Calculated properties

## orthorhombic BiCoGeO5 (Pbam)
r2SCAN+U+rVV10 results
remark: the magnetic order is undecided
highest magnetic moment on any atom: 2.64 μB
volume magnetization μ_0M: 0.35 T
magnitude of the spin polarization at the Fermi level: 54 %
magnetic energy difference ΔE = E_other − E_FM (lowest-energy other order): 0.0 meV per magnetic atom

## cubic Y3BiO6 (Ia-3)
r2SCAN+rVV10 results
ΔH_f: -3.25 eV/atom